DFT results

rock-salt InN (1 1 0) surface, 8.2-Å-thick slab
functional: optB86b-vdW
remark: doubtful: it includes the strain energy of another functional's geometry
surface energy γ: 1.79 J m-2

Si2CGe (11-20) surface (space group R3m, #160), 6.9-Å-thick slab
functional: PET-OMAD-S (machine-learned potential)
surface energy γ: 0.74 J m-2

ferroselite (FeSe2), (1 0 0) surface, 7.1-Å-thick slab
functional: PBEsol
remark: doubtful
surface energy γ: 1.77 J m-2

TiNiSi2 (1 0 0) surface (space group Pmn2_1, #31), 5.7-Å-thick slab
functional: PBEsol
surface energy γ: 1.68 J m-2

MgZnO2 (11-20) surface (space group R3m, #160), 6.5-Å-thick slab
functional: PBE
surface energy γ: 1.08 J m-2

BaSrO2 (space group R-3m), (11-20) surface, 7.6 Å film
functional: PET-OMat-S+D3(BJ) (machine-learned potential)
surface energy γ: 1.04 J m-2

LaCu2 (space group P6/mmm), (11-20) surface, 4.3 Å film
functional: PBE
surface energy γ: 1.35 J m-2

MgCdZn2S4 (11-20) surface (space group P3m1, #156), 7.8-Å-thick slab
functional: PBE
remark: doubtful: it includes the strain energy of another functional's geometry
surface energy γ: 0.40 J m-2

tetragonal Fe2As (1 0 0) surface, 7.3-Å-thick slab
functional: r2SCAN+rVV10
remark: doubtful: it includes the strain energy of another functional's geometry
surface energy γ: 1.40 J m-2

La3SiI5 (1 0 0) surface (space group P-1, #2), 7.8-Å-thick slab
functional: PBEsol+D3
remark: doubtful: it includes the strain energy of another functional's geometry
surface energy γ: 0.38 J m-2

L10 FePt (1 1 0) surface (space group P4/mmm, #123), 11.4-Å-thick slab
functional: LDA
remark: doubtful: it includes the strain energy of another functional's geometry
surface energy γ: 2.80 J m-2

CdHg2Zn2Te5 (0 1 0) surface (space group Imm2, #44), 6.7-Å-thick slab
functional: PBEsol
surface energy γ: 0.26 J m-2